DFT results

| Crystal | Space group | Case | Method | Remark | Binding energy (positive if they attract) (Sr_Hf(0) + Zr_Hf(0) → Sr_Hf–Zr_Hf(0)) [eV] |
|---|---|---|---|---|---|
| monoclinic hafnium oxide | P21/c, #14 | pair made of substitutional strontium on the hafnium site and substitutional zirconium on the hafnium site (SrHf–ZrHf) | PBE0 | the host may rearrange around Sr_Hf(0) | -0.46 |